DFT results

BaCd₂S₃ (Cmmm), 4 GPa; DFT-PBEsol; average DOS within approximately ±0.2 eV of the Fermi level: 0.130 states/eV per atom
BaFe₂HfO₆ (P4/mmm); DFT-PBEsol; average DOS within approximately ±0.2 eV of the Fermi level: 0.587 states/eV per atom; spin polarisation near the Fermi level: -64.65 %; largest atomic spin magnetic moment: 2.439 Bohr magnetons
rock-salt TiN (Fm-3m), -2% biaxial strain in the (001) plane; RPBE; average DOS within approximately ±0.2 eV of the Fermi level: 0.419 states/eV per atom; avg. Fermi velocity v_F: 7.078 10⁵ m/s; energy relative to the unstrained structure: 16.73 meV atom⁻¹; average in-plane stress (tensile positive): -13.98 GPa
SrGa₂Al₂ (C2/m); DFT-PBE; average DOS within approximately ±0.2 eV of the Fermi level: 0.247 states/eV per atom
Sn₂GeC₂ (Imm2); DFT-PBEsol (remark: doubtful: the cells may differ in a second way, such as a distortion that only some of them made, so their differences needn't come from the stated change); average DOS within approximately ±0.2 eV of the Fermi level: 0.302 states/eV per atom
Ni4N (Pm-3m); WC; average DOS within approximately ±0.2 eV of the Fermi level: 1.618 states/eV per atom; spin polarisation near the Fermi level: -48.37 %; largest atomic spin magnetic moment: 0.634 Bohr magnetons
TaMoS3Se (P3m1), +1.6% biaxial strain in the (0001) plane, other dimensions held; DFT (LDA); average DOS within approximately ±0.2 eV of the Fermi level: 0.425 states/eV per atom
Ge₄SnC₃ (P3m1), biaxially strained by +0.5% in the (0001) plane; rev-vdW-DF2; average DOS within approximately ±0.2 eV of the Fermi level: 0.221 states/eV per atom
YGe₂ (P6/mmm); DFT (LDA); average DOS within approximately ±0.2 eV of the Fermi level: 0.465 states/eV per atom; avg. Fermi velocity v_F: 6.910 10⁵ m/s
RuNiSi₄ (R-3m), 3 GPa; DFT-PBEsol; average DOS within approximately ±0.2 eV of the Fermi level: 0.342 states/eV per atom
ordered Cu₃Al₀.₅Ga₀.₅ (Pmm2), 10 GPa; PBE+D3; average DOS within approximately ±0.2 eV of the Fermi level: 0.296 states/eV per atom
Sr₂MnFeO₆ (P4/mmm), biaxially strained by -0.75% in the (001) plane; DFT-PBEsol; average DOS within approximately ±0.2 eV of the Fermi level: 0.300 states/eV per atom; spin polarisation near the Fermi level: 32.95 %; largest atomic spin magnetic moment: 2.764 Bohr magnetons; energy relative to the unstrained structure: 1.615 meV atom⁻¹; average in-plane stress (tensile positive): -2.610 GPa